1. bixbyite In2O3 (No. 206), In vacancy (VIn), charge +1, spin 1, on the In site with 6 O at a mean 2.19 Å, about C1 symmetry, nucleus: In with 6 O at 2.11 to 2.23 Å, 2.18 Å from the atom with the most spin: HSE06 (remark: a lower, rearranged state exists; the state is in doubt; the isotropic part lacks core polarization) isotropic part of the ¹¹⁵In hyperfine interaction -42.3 MHz, ¹¹⁵In anisotropic HF coupling A_aniso (A∥ = A_iso + 2A_aniso) -0.97 MHz